DFT results

| compound | symmetry | system | theory | result |
|---|---|---|---|---|
| Ti4Ta2C5 | C2/m | (1 1 0) facet, 13.3 Å thick | r2SCAN meta-GGA | E_surf 3.12 J/m2 |
| SrCaSn | F-43m | (1 1 0) facet, 16.3 Å thick | WC | electron affinity (EA) 2.82 eV |
| ordered Hf0.25Zr0.5Ti0.25Se2 | P3m1 | - | PBEsol+DMFT | largest screened d-shell local moment in the paramagnetic phase 0.065 μ_B; instantaneous d-shell moment (maximum over sites) 1.438 μ_B |
| ordered Mg0.5Hg0.5Te0.25Se0.75 | Pm | - | HSE06 hybrid DFT | calculated band-gap energy 1.31 eV |
| GeSi5 | P2/c | neutral antisite Si on the Ge sublattice, periodic cell with 48 atoms | r2SCAN meta-GGA | mean outward NN displacement Δr around the defect -0.033 Å; greatest distance moved by any host atom 0.035 Å |
| NbS | P3m1 | Sn atom occupying a Nb lattice site, substitution level 1/18 | DFT-LDA | electronic DOS in a window of about ±0.4 eV centered on the Fermi energy 0.627 states/eV per atom |
| Ba2Pt2Al | R-3m | (10-10) facet, 6.3 Å thick | HSE06 hybrid DFT | electronic DOS in a window of about ±0.2 eV centered on the Fermi energy 0.515 states/eV per atom |
| K2AgSb | Cmcm | Se substituting for Sb, 12.5% Se | r²SCAN50 | calculated largest gap near EF 1.634 eV; largest atomic spin magnetic moment 0.060 μ_B |